First-principles data

At the PBEsol+D3 level, tetragonal AgInI<sub>4</sub> (I-4, No. 82) shows a volume of 36.8 A^3/atom.
At the B1WC level, orthorhombic Li<sub>5</sub>NBr<sub>2</sub> (Immm, No. 71) (under +2.25% shear between [010] and [100]) shows a calculated bandgap energy of 3.29 eV.
According to PET-OMAD-S+D3(BJ) (machine-learned potential), tetragonal AlPS<sub>4</sub> (I-4, No. 82) (remark: without LO-TO splitting) has a highest-frequency Γ mode without LO–TO splitting of 548 cm⁻¹.
At the DFT-r2SCAN level, tetragonal SrMgAu<sub>5</sub> (I-4m2, No. 119) shows a ρ<sub>ph</sub>(300 K) in the ab plane of 21.09 μΩ-cm, a c-axis resistivity due to electron-phonon scattering at 300 K of 27.67 μΩ-cm, an electron-phonon interaction constant lambda of 0.477 and an electronic mean free path at T = 300 K of 7.823 nm.
According to r2SCAN+D3(BJ)-ATM, ZnInAlS4 (I-4) (-1.5% biaxial strain in the (100) plane) has an average ε<sub>∞</sub> of 5.148 and an orientationally averaged refractive index in the long-wavelength limit of 2.269.
At the MS-B86bl level, tetragonal ZrCuGeSi (P4/nmm, No. 129) shows a volume of 15.9 A^3/atom.
At the DFT-HSE06 level, monoclinic Ca<sub>3</sub>Sn<sub>2</sub>PbTe<sub>6</sub> (C2/m, No. 12) shows a calculated bandgap energy of 0.76 eV.
At the DFT-PBEsol level, Ge3Si11 (I-4m2) (remark: doubtful) shows a conduction-band effective mass of 0.27 m0.